Computed values

When the reaction HfCp(NMe2)3 → C11H22HfN3* + H* (by C-H scission; HfCp(NMe2)3 = (cyclopentadienyl)tris(dimethylamido)hafnium) at a full inhibitor layer of trimethylamine (bound by NMe3 → C3H8N* + ½ H2; 3.2 per nm²), less one molecule per cell, on bare Ru(0001) (1.57 nm² cell, gas at 10 Pa) is calculated with transition-state theory on optB88-vdW//r2SCAN+rVV10 (remark: not checked against measurements; assumes that the H is carried off; with estimated vibrations), the log10 of the net rate per site in s⁻¹, ignoring competing reactions (150 °C) is 0.9, the log10 of the net rate per site in s⁻¹, ignoring competing reactions (250 °C) is -0.6 and the log10 of the net rate per site in s⁻¹, ignoring competing reactions (350 °C) is -1.6.